At the mBJ level, SnLa₂TiO₆ [R-3] shows a hole effective mass (harmonic mean over directions) of 0.719 m₀. According to DFT (LDA), W₂Mo₂S₇Se [Pm] ((001) biaxial strain, ε∥ = -1.5%, ε⊥ = 0) has a hole effective mass (harmonic mean over directions) of 0.759 m₀. At the r2SCAN+D3(BJ) level, AlGa3O6 [R3] shows a hole effective mass (harmonic mean over directions) of 1.496 m₀. According to r2SCAN+D3(BJ)-ATM, Zn₃CdSnSiO₈ [R3m] (remark: doubtful) has a hole effective mass (harmonic mean over directions) of 2.125 m₀.